Simulation summary

| crystal | symmetry | system | functional | remark | result |
|---|---|---|---|---|---|
| non-crystalline InGaZnO₄ formed by cooling at 3 kelvin per picosecond | - | Zn atom (bonded to 4 O; 3.47 Å from the defect) at interstitial H (charge +1; as a hydroxyl; nearest metals In at 2.5 Å, In at 2.7 Å, In at 2.7 Å, Zn at 2.7 Å and Ga at 2.7 Å) | r2SCAN | not checked against measurements; a learned potential made the glass; without the cell's charged background, about 0.2 eV higher per unit of positive charge; with the core hole its sign may differ | Zn 1s XPS binding energy shift (initial-state approximation) referenced to the mean of all Zn sites in the defect-free film 0.52 eV; initial-state chemical shift of the Zn 1s XPS binding energy from the same atom's defect-free value 0.17 eV |
| quartz (silicon(IV) oxide) | P3₂21, No. 154 | complex of C at the Si position and Sn at the Si position (CSi–SnSi), C1-symmetric defect with net charge 0 | HSE06 at r2SCAN's lattice | the structure may be metastable in r2SCAN | average C–O bond length over 4 bonds to the defect C 1.385 angstrom |